First-principles data

r2SCAN+rVV10 predicts that an Al atom (bonded to 2 C and Cl, and to O of the surface) of intact adsorbed AlMe2Cl on hydroxylated MgO(111), with 13.1 bridging OH per nm² (coverage 1.09 per nm²) has a bond length Al-C of 1.98 Å, a bond length Al-Cl of 2.23 Å, a bond length Al-O (to the surface) of 1.86 Å and a height above the adsorbate-free surface's top heavy atom of 2.2 Å.

RPBE + a Boltzmann size-effect model predicts that rocksalt tin monoarsenide (averaged over orientations, single crystal with fully diffuse surfaces) (remark: not checked against measurements; its bulk resistivity comes from a calculation that missed its lab check; the phonons aren't converged) has a thin-film resistivity at 295 K (5 nm thick) of 21.9 μΩ cm, a thin-film resistivity at 295 K (10 nm thick) of 16.5 μΩ cm, a thin-film resistivity at 295 K (20 nm thick) of 13.8 μΩ cm and a thin-film resistivity at 295 K (50 nm thick) of 12.3 μΩ cm.

CCSD(T)//ωB97X-D3(BJ) predicts that the gas-phase ion-pair formation e⁻ + Zr(OEt) → Zr⁺ + OEt⁻ + e⁻ (remark: not checked against measurements; an atom's spin-orbit lowering may be too small) has a thermochemical threshold energy at 0 K of 9.92 eV.

transition-state theory on optB88-vdW//r2SCAN+rVV10 gives Mo(C6H6)2 adsorbed on Si(100)-(2×1), with one H on each dimer atom (1.18 nm² cell, gas at 10 Pa) (remark: not checked against measurements; a structure isn't fully relaxed) a log10 of the equilibrium fractional coverage by the intact molecule, ignoring reactions (250 °C) of -6.1.

harmonic transition-state theory on r2SCAN+rVV10//rev-vdW-DF2 predicts that the surface reaction CH₃C(C)CCH₂* + O* ⟶ CH₃C(C)CCH* + OH* on the Ru(0001) slab (remark: the same calculation in rev-vdW-DF2 missed its lab check on barriers) has a log10 of the forward rate constant in s⁻¹ (200 °C, per site at unit coverages) of -1.7, a log10 of the forward rate constant in s⁻¹ (300 °C, per site at unit coverages) of 0.9, a log10 of the forward rate constant in s⁻¹ (400 °C, per site at unit coverages) of 2.8 and a log10 of the backward rate constant in s⁻¹ (300 °C, per site at unit coverages) of 3.7.

B2GP-PLYP-D3(BJ)//ωB97X-D3(BJ) predicts that gaseous CCl2BrI (name: bromodichloroiodomethane) (remark: not checked against measurements) has a vertical electron affinity of 0.75 eV and an adiabatic electron affinity of 1.76 eV.

r2SCAN+rVV10 predicts that a freestanding (1̄01)-oriented monoclinic ZrO₂ (P21/c) thin film with a thickness of 8 cation layers (with 1 × (O replaced by 2 Cl) on each face per 35 Å² cell) (remark: not checked against measurements) has a surface energy (mean of both faces, relative to the crystal and free HCl and H2O at 0 K) of 0.63 J/m², an energy relative to the bulk monoclinic (P21/c) phase and free HCl and H2O at 0 K of 173.7 meV per cation, an energy change from the bare film (per O replaced by 2 Cl, taking up HCl and giving off H2O, negative if favorable) of -2.263 eV, a magnitude of the difference between its faces' vacuum levels of 0.00 eV and a change in ionisation energy from the bare film (from the bulk band edge, mean of both faces) of 2.33 eV.

r²SCAN predicts that slip by 1/3[1-100] on (0001) in BeO (P63mc) (in the glide set, under 2% compressive biaxial strain in the plane) has a slip vector length of 1.522 Å.

HSE06 ΔSCF on r2SCAN+rVV10 geometries gives a Hf atom (in C9H24HfN3O3; bonded to 3 N, and to 2 O of the surface) of the adsorbed product of the step O-Hf(NEtMe)3* + O3 → O-Hf(NEtMe)2(NMeCHMe-OOOH)* (earlier: Hf(NEtMe)4 binds at O-H and loses NEtMe as HNEtMe) on α-cristobalite SiO₂(101) surface with 4.9 single silanol groups per nm² (coverage 0.61 per nm²) (remark: not checked against measurements; the product may have lower forms; less sure for a transition metal in a compound) a core-level Hf 4f7/2 binding-energy shift (relative to Hf bonded to 4 N in gaseous Hf(NEtMe)4) of 0.86 eV.

rev-vdW-DF2 predicts that CH₃CHCH₃ adsorbed on an aluminum-terminated γ-TiAl(110) slab has a net Bader charge on the adsorbate of -0.72 e, a work function change on adsorption (one adsorbate per 1.37 nm²) of 0.09 eV and a highest harmonic wavenumber of the adsorbate of 2970 cm-1.

HSE06 on r2SCAN geometries gives an O atom (bonded to 1 Ga and 3 Zn; to 1 Ga and 2 Zn without the defect; 3.40 Å from the defect) at an O vacancy (charge +2; the missing O was bonded to 1 In, 2 Ga and 1 Zn; nearest metals Ga at 1.9 Å, Ga at 2.0 Å, Zn at 2.1 Å, In at 2.5 Å and Zn at 3.7 Å) in low-density amorphous InGaZnO₄ (5.24 g/cm³) (remark: such values missed their lab check; a learned potential made the glass; includes a lasting rearrangement of the glass) a quadrupole coupling C_Q of ¹⁷O of -1.73 MHz.

transition-state theory on r2SCAN+rVV10 gives the reaction Mo(NMe2)4 → C8H23MoN4* + H* (by C-H scission; Mo(NMe2)4 = tetrakis(dimethylamido)molybdenum) on clean tungsten (110) surface (1.13 nm² cell, gas at 10 Pa) (remark: this method missed its lab check on sticking probabilities; a lower, reacted state exists; other bonds change too; with estimated vibrations) a log10 of the reverse rate constant in s⁻¹ (250 °C) of -5.3 and a log10 of the reaction probability per collision (250 °C) of 0.0.

ωB97X-D3(BJ) gives an intermediate of the gas-phase ligand exchange WF6 + TiCl4 → WClF5 + TiCl3F (singlet, with both the old and the new bonds) a Ti-F distance (bond that the reaction forms) of 2.04 Å and a Ti-F Mayer bond order (bond that the reaction forms) of 0.33.

r2SCAN+rVV10//rev-vdW-DF2 gives the reaction MoCpCl2* → MoCl2* + (Cp)* on Mo(110) (remark: the same calculation in rev-vdW-DF2 missed its lab check; only an estimate, as no saddle converged) an activation barrier from the adsorbed reactant of 0.93 eV.

PBEsol ΔSCF on r2SCAN+rVV10 geometries gives an O atom (bonded to O, and to Ir of the surface; one of 2 alike) of intact adsorbed O3 on adsorbate-free Ir(111) (coverage 0.98 per nm²) (remark: not checked against measurements; at best metastable, as a reacted form is lower) a core-level O 1s binding-energy shift (relative to O bonded to O in gaseous O3, after adding the adsorbate-free surface's work function) of -5.37 eV.

B2GP-PLYP-D3(BJ)//ωB97X-D3(BJ) gives the gas-phase ion-pair formation e⁻ + GaH2(AsH3) → GaH2⁻ + AsH3⁺ + e⁻ (remark: not checked against measurements) a thermochemical threshold energy at 0 K of 8.97 eV.

HISS gives the V_N–V_Si complex in beta-trisilicon tetranitride (on the N site with 3 Si neighbours at a mean 1.74 Å, net spin 0 μB at charge -1 and 1 μB at charge -2, in a metastable form at charge -2) (remark: one charge is never the lowest (negative U); this method missed its lab check) a transition level above valence band (-1/-2) of 3.07 eV and a transition level below conduction band (-1/-2) of 3.55 eV.

GGA-PBEsol predicts that w-GaN:Sc with Sc at 50% of cation sites, filling adjacent (0001) cation layers successively (stress-free, Ga24Sc24N48 cell, uniform polarization reversal through the layered hexagonal structure) (remark: the same calculation in r2SCAN+rVV10 missed its lab check; real films switch at far lower fields) has an intrinsic coercive field from the path's steepest slope (forward) of 14.1 MV/cm and an intrinsic coercive field from the path's steepest slope (backward) of 14.1 MV/cm.

HSE06//r2SCAN+rVV10 gives the removal of one surface atom as H2O(g) on hydroxylated bixbyite In2O3(111), with 3.4 bridging OH per nm², after adsorbing 2.3 HF per nm² (1.78 nm² cell) (remark: not checked against measurements; a rebuilt layer, which a real surface needn't reach; an upper bound) a removal energy (at the easiest site found, with any ligands taken from the surface) of 1.14 eV.

HSE predicts that Ga substitutional at the In site of freestanding single-layer InSe (remark: such sites, shapes and spins missed their lab check) has a net spin moment (charge +2) of 0.0 μB, a distance from the Ga atom to its nearest neighbour, Se (charge +2) of 2.34 Å, a Bader charge of the Ga atom (charge +2) of 1.07 e, a net spin moment (charge +1) of 1 μB, a distance from the Ga atom to its nearest neighbour, Se (charge +1) of 2.44 Å and a Bader charge of the Ga atom (charge +1) of 0.80 e.

LDA + Kubo-Greenwood on PBEsol geometries gives VSi₂ (amorphous) (melt-quenched, atoms at rest) (remark: the same calculation in r2SCAN missed its lab check on glasses; such Si-rich glasses come out far too low; not fully relaxed; a learned potential made the glass) a residual resistivity of 198 μΩ cm.

DLPNO-CCSD(T)/CBS//B3LYP-D4 plus ωB97M-V/SMD solvation predicts that the hydrolysis of the Si–O bond in SiH₂(OH)–OSiH₃ (hydrogen silsesquioxane cluster model) in water (3 further explicit waters, in pure water, associative path) (remark: this method missed its lab check; in ωB97M-V/SMD it lies below a neighboring minimum, so is no barrier from that side) has a Gibbs energy of the first transition state relative to the separated reactants (Si-O forms and 2 H transfers, 25 °C) of 89.8 kJ/mol and a Gibbs energy of the second transition state relative to the separated reactants (Si-O breaks and H transfer, 25 °C) of 87.0 kJ/mol.

LAK on r2SCAN geometries predicts that an O vacancy (charge +1; the missing O was bonded to 3 Zn; nearest metals Zn at 1.7 Å, Zn at 1.8 Å, Zn at 2.1 Å, Zn at 2.9 Å and Zn at 3.2 Å) in amorphous oxide of In and Zn in the atomic ratio 1:2 (remark: not checked against measurements; a learned potential made the glass; it may ionize in a larger cell; this form is never the stable one in HSE06) has a standard deviation of the whole ESR pattern from In, Ga and H hyperfine splittings of 12.3 mT, a standard deviation of the whole ESR pattern from In, Ga and H hyperfine splittings (without the nucleus that adds most) of 8.6 mT and a participation ratio of the spin (as a share of a cell of about 160 atoms) of 0.062.

DD-RSH-CAM predicts that Naᵢ in calcium difluoride (Fm3̄m) (remark: a lower state may be missing; the carriers may be the host's own; this method missed its lab check on levels) has a zero phonon line (hole capture at charge 0) of 11.99 eV, a relaxation energy (hole capture at charge 0) of 1.72 eV, a mean phonon energy (hole capture at charge 0) of 48 meV, a lower bound on the Huang Rhys factor (hole capture at charge 0) of 36.1, a classical barrier to nonradiative capture (hole capture at charge 0) of 15.38 eV and an emission peak if radiative (hole capture at charge 0) of 10.28 eV.